Computed values

* monoclinic (P21/c) ZrO2 with Mg on 6.25% of the cation sites and compensating vacancies on 3.12% of the O sites, clamped to the polar phase's (111) plane at +2% biaxial strain, in its own lowest orientation, one quasi-random Zr30Mg2O62 cell: DFT-PBEsol (remark: not checked against measurements) shortest axis of the pseudocubic unit cell 4.970 Å, intermediate edge length of the pseudocubic cell 5.138 Å, longest pseudocubic lattice constant 5.305 Å
* P42/nmc-phase Hf<sub>0.5</sub>Zr<sub>0.5</sub>O<sub>2</sub> whose cation sites are 12.5% Er and whose O sites are 3.12% vacant, the vacancies compensating the dopant, stress-free, one quasi-random Hf14Zr14Er4O62 cell: DFT-HSE06 (remark: not checked against measurements; the tetragonal cell is distorted, and is tetragonal only on average) shortest axis of the pseudocubic unit cell 5.114 Å, intermediate edge length of the pseudocubic cell 5.128 Å, longest pseudocubic lattice constant 5.139 Å
* 12.5 cat% La-doped t-ZrO<sub>2</sub> (P42/nmc) with charge-compensating vacancies on 3.12% of the oxygen sites and dopants filling, one after another, neighboring cation layers normal to the polar-phase b axis, stress-free, Zr28La4O62 cell: r2SCAN+rVV10 (remark: not checked against measurements; the tetragonal cell is distorted, and is tetragonal only on average) shortest axis of the pseudocubic unit cell 5.161 Å, intermediate edge length of the pseudocubic cell 5.181 Å, longest pseudocubic lattice constant 5.206 Å
* Ni-doped orthorhombic Pbcn HfO<sub>2</sub> with 3.12% of cation sites doped and charge-compensating O vacancies on 1.56% of O sites, stress-free, one quasi-random Hf31NiO63 cell: DFT-r2SCAN (remark: not checked against measurements) shortest axis of the pseudocubic unit cell 4.905 Å, intermediate edge length of the pseudocubic cell 5.222 Å, longest pseudocubic lattice constant 5.728 Å
* monoclinic (P21/c) Hf0.5Zr0.5O2 with Y on 6.25% of the cation sites and compensating vacancies on 1.56% of the O sites, clamped to the polar phase's (111) plane at +2% biaxial strain, in its own lowest orientation, one quasi-random Hf15Zr15Y2O63 cell: DFT (LDA) (remark: not checked against measurements) shortest axis of the pseudocubic unit cell 4.933 Å, intermediate edge length of the pseudocubic cell 5.079 Å, longest pseudocubic lattice constant 5.287 Å
* vacancy-compensated Ca-doped Pca2₁ Hf<sub>0.5</sub>Zr<sub>0.5</sub>O<sub>2</sub>, Ca on 3.12% of cation sites and vacancies on 1.56% of O sites, clamped to the polar phase's (111) plane at +3% biaxial strain, in its own lowest orientation, one quasi-random Zr16Hf15CaO63 cell: DFT-PBEsol (remark: not checked against measurements) shortest axis of the pseudocubic unit cell 5.105 Å, intermediate edge length of the pseudocubic cell 5.119 Å, longest pseudocubic lattice constant 5.306 Å
* tetragonal P42/nmc ZrO<sub>2</sub> with Ce substituting 6.25% of the cations, clamped to the polar phase's (111) plane at -1% biaxial strain, in its own lowest orientation, one quasi-random Zr30Ce2O64 cell: DFT-r2SCAN (remark: not checked against measurements) shortest axis of the pseudocubic unit cell 5.103 Å, intermediate edge length of the pseudocubic cell 5.108 Å, longest pseudocubic lattice constant 5.246 Å
* tetragonal P42/nmc Hf<sub>0.25</sub>Zr<sub>0.75</sub>O<sub>2</sub> with Ce substituting 6.25% of the cations, stress-free, one quasi-random Zr23Hf7Ce2O64 cell: DFT (LDA) shortest axis of the pseudocubic unit cell 5.045 Å, intermediate edge length of the pseudocubic cell 5.051 Å, longest pseudocubic lattice constant 5.120 Å
* centrosymmetric orthorhombic (Pbcn) Hf<sub>0.5</sub>Zr<sub>0.5</sub>O<sub>2</sub> with Lu dopants on 6.25% and Ta dopants on 6.25% of the metal sites, stress-free, one quasi-random Hf14Zr14Lu2Ta2O64 cell: DFT-r2SCAN (remark: not checked against measurements) shortest axis of the pseudocubic unit cell 4.944 Å, intermediate edge length of the pseudocubic cell 5.231 Å, longest pseudocubic lattice constant 5.742 Å
* tetragonal P42/nmc ZrO<sub>2</sub> with Ti substituting 6.25% of the cations, clamped to the polar phase's (001) plane at -3% biaxial strain, in its own lowest orientation, one quasi-random Zr30Ti2O64 cell: r2SCAN+rVV10 (remark: not checked against measurements) shortest axis of the pseudocubic unit cell 4.889 Å, intermediate edge length of the pseudocubic cell 5.106 Å, longest pseudocubic lattice constant 5.268 Å
* antipolar Pbca phase of Hf<sub>0.5</sub>Zr<sub>0.5</sub>O<sub>2</sub> with La substituted on 6.25% of the cation sites and 1.56% of the O sites vacant for charge compensation, clamped to the polar phase's (001) plane at +3% biaxial strain, in its own lowest orientation, one quasi-random Hf15Zr15La2O63 cell: DFT-PBEsol (remark: not checked against measurements) shortest axis of the pseudocubic unit cell 4.917 Å, intermediate edge length of the pseudocubic cell 5.212 Å, longest pseudocubic lattice constant 5.429 Å
* P42/nmc-phase ZrO<sub>2</sub> whose cation sites are 6.25% Sc and whose O sites are 1.56% vacant, the vacancies compensating the dopant, clamped to the polar phase's (001) plane at 0% biaxial strain, in its own lowest orientation, one quasi-random Zr30Sc2O63 cell: DFT (LDA) (remark: not checked against measurements) shortest axis of the pseudocubic unit cell 5.015 Å, intermediate edge length of the pseudocubic cell 5.015 Å, longest pseudocubic lattice constant 5.201 Å